{"compound": "ScSi2O6", "space_group": "P3", "method": "r2SCAN", "remark": "the magnetic order is undecided", "magnetization M [Bohr magnetons per atom]": 0.1}
{"compound": "MoSiO5", "space_group": "P2_1", "method": "r2SCAN+rVV10", "volume per atom [Å3/atom]": 14}
{"compound": "Ti2MgTe4", "space_group": "Fd-3m", "method": "r2SCAN+rVV10", "ΔE_f [eV/atom]": -0.8}
{"compound": "Ir3Co8FeB4", "space_group": "Pm", "method": "r2SCAN", "maximum on-site magnetic moment [μB]": 2.88, "saturation magnetization [T]": 1.16, "abs(P(E_F)) [%]": 64, "energy gain of the FM state over the most stable alternative spin configuration [meV per magnetic atom]": 10}
{"compound": "TaSiN3", "space_group": "Pmn2_1", "method": "r2SCAN", "magnetization M [Bohr magnetons per atom]": 0.0}
{"compound": "CrFeSr2O5", "space_group": "P-6m2", "method": "r2SCAN+U", "density ρ [g/cc]": 4.47}
{"compound": "ScRhCu2", "space_group": "P4mm", "method": "r2SCAN", "density ρ [g/cc]": 8.00, "energy above the convex hull of competing phases [meV/atom]": 131, "cohesive energy E_c [eV/atom]": 4.72, "total DOS at the Fermi energy [per eV per atom]": 0.43}
{"compound": "SnGa2ZnO6", "space_group": "P6_3mc", "system": "non-spin-polarized", "method": "r2SCAN", "volume per atom [Å3/atom]": 11}
{"compound": "Ni3Zn2Cd3Mg13O21", "space_group": "Cm", "method": "r2SCAN+U", "volume per atom [Å3/atom]": 10}
{"compound": "calcium nickel nitride", "space_group": "P4_2/mmc", "method": "r2SCAN", "density ρ [g/cc]": 4.28, "cohesive energy E_c [eV/atom]": 4.60}
{"compound": "Cr2MgSi2", "space_group": "I4/mmm", "method": "r2SCAN", "density ρ [g/cc]": 3.83, "energy above the convex hull of competing phases [meV/atom]": 172, "cohesive energy E_c [eV/atom]": 3.65, "total DOS at the Fermi energy [per eV per atom]": 0.32}
{"compound": "Fe8NbZr3 (110) surface", "space_group": "P-4m2", "method": "r2SCAN+rVV10", "γ_surf [J/m²]": 2.8}
{"compound": "Fe5Mn4", "space_group": "I4/mmm", "method": "r2SCAN", "volume per atom [Å3/atom]": 13}
{"compound": "SnHfSrS5", "space_group": "P2_1", "method": "r2SCAN", "ΔE_f [eV/atom]": -1.4}
{"compound": "NiCuCaTe3", "space_group": "P3", "method": "r2SCAN", "magnetization M [Bohr magnetons per atom]": 0.0}
{"compound": "RhInF6 (01-12) surface", "space_group": "R-3", "method": "r2SCAN", "γ_surf [J/m²]": 0.8}